{"formula": "thermal ALD of CoSi on Co/Si-terminated CoSi(100) from CoCp(CO)2, then SiH2Cl2", "case": "doses: 10 Pa for 2 s then 100 Pa for 10 s, with 5 s purges", "xc": "a mean-field microkinetic model on r2SCAN+rVV10//rev-vdW-DF2 (worse than guessing on published processes)", "remark": "this model missed its lab check; growth from the precursor alone may be false; the model has no sink for the precursor's carbon, so any that stays limits growth; some by-products' volatility is assumed; the slab's lower magnetic state isn't used; no growth of CoSi, with solid C favoured; that may be false, as this functional puts deposition too far uphill", "net Co atom uptake per ALD cycle at 200 °C [atoms/nm²]": 0.00, "net Si atom uptake per ALD cycle at 200 °C [atoms/nm²]": 0.00, "net Co atom uptake per ALD cycle at 400 °C [atoms/nm²]": 0.078, "net Si atom uptake per ALD cycle at 400 °C [atoms/nm²]": 0.15}
{"formula": "bare W(110)", "case": "O atom (in CO; bonded to C, and to W of the surface) of the adsorbed product of the step Ru(dmbd)(CO)3 → Ru(dmbd)(CO)2* + CO* (dmbd = 2,3-dimethylbutadiene), coverage 0.88 per nm²", "xc": "r2SCAN ΔSCF on r2SCAN+rVV10 geometries", "remark": "not checked against measurements; the product may have lower forms", "O 1s XPS chemical shift with respect to O bound to C in gas-phase Ru(DMBD)(CO)3, aligned to the vacuum level by adding the adsorbate-free surface's work function [eV]": -3.18, "initial-state part of the O 1s shift (relative to O bonded to C in gaseous Ru(dmbd)(CO)3, after adding the adsorbate-free surface's work function) [eV]": -0.03, "final-state (screening) part of the O 1s shift (relative to O bonded to C in gaseous Ru(dmbd)(CO)3, after adding the adsorbate-free surface's work function) [eV]": -3.15}
{"formula": "Ti in place of one Si atom 4.5 Å below the Si-terminated CoSi2(111) surface", "xc": "rev-vdW-DF2", "Ti height above the topmost atoms of the clean surface [Å]": -4.45, "displacement Δr of Ti from its nominal lattice site [Å]": 0.09, "nearest Ti–Co separation [Å]": 2.36, "nearest Ti–Si separation [Å]": 2.70, "net charge on titanium (Bader partitioning) [e]": 1.24, "largest atomic displacement in the host lattice [Å]": 0.19}
{"formula": "aqueous [Ni(C2H2N3)(H2O)5]⁺", "case": "octahedral, triplet, ligand bound by 1 ring N; ligand, in any protonation state: 1,2,4-triazole", "xc": "ωB97M-V/SMD//B3LYP-D4 with no outer waters", "Ni–N(ring) WBI": 0.26, "lowest Ni–H2O bond order (Wiberg)": 0.15, "greatest Ni–O_w Wiberg index among the water ligands": 0.16}
{"formula": "isolated slab with 2 metal-atom layers built from bulk ferroelectric Pca21 ZrO2 in the (100) orientation", "case": "polar axis c, with 2 H2O taken up on each face per 26 Å² cell", "xc": "one-shot HSE06 on r2SCAN+rVV10 orbitals and geometries", "remark": "the same calculation in r2SCAN+rVV10 missed its lab check; rough, as the bare film leaves this phase", "total-energy change on adsorption per H2O added to the pristine slab (negative if stabilizing) [eV]": -0.968}
{"formula": "melt-quenched amorphous InGaZnO4 (quench rate 3 K/ps)", "case": "O atom (bonded to 2 Ga and 1 Zn; 3.22 Å from the defect) at interstitial H (charge -1; as a hydroxyl; nearest metals Ga at 2.4 Å, Zn at 2.6 Å, Ga at 2.6 Å, In at 2.7 Å and In at 2.9 Å)", "xc": "HSE06 on r2SCAN geometries", "remark": "such values missed their lab check; a learned potential made the glass; metals trap two of the electrons, and in HSE06 such forms are almost never as stable as charge +1; includes a lasting rearrangement of the glass", "¹⁷O quadrupole coupling C_Q (eQV_zz/h) [MHz]": 5.35}
{"formula": "complexation equilibrium [SnF5(H2O)]⁻(aq) + F⁻(aq) ⇌ [SnF6]²⁻(aq) + H2O", "xc": "PBE0-D3(BJ)/SMD//B3LYP-D4 with 12 explicit outer waters", "remark": "the same calculation in ωB97M-V/SMD missed its lab check; the method's mean absolute error on like measurements is 2.2 log units", "base-10 logarithm of the binding constant K at 25 °C": -0.6}
{"formula": "a-SiO2 (4.1 Si-CH3/nm²)", "case": "reaction MoCl5 → MoCl4(CH3)* + Cl* (in which the surface's Si-C bond parts, with what it took from the surface in brackets), 1.45 nm² cell, gas at 10 Pa", "xc": "transition-state theory on rev-vdW-DF2//r2SCAN+rVV10", "remark": "this method missed its lab check on sticking probabilities; may include the release of crowding strain; one patch of a glass that a learned potential made; the slab may have a lower form", "log10 of the net rate per site in s⁻¹ at 150 °C, for this reaction in the absence of competing ones": -21.9, "log10 of the net rate per site in s⁻¹ at 250 °C, for this reaction in the absence of competing ones": -18.0, "log10 of the net rate per site in s⁻¹ at 350 °C, for this reaction in the absence of competing ones": -15.3, "log10 of the net rate per site in s⁻¹ at 450 °C, for this reaction in the absence of competing ones": -13.4}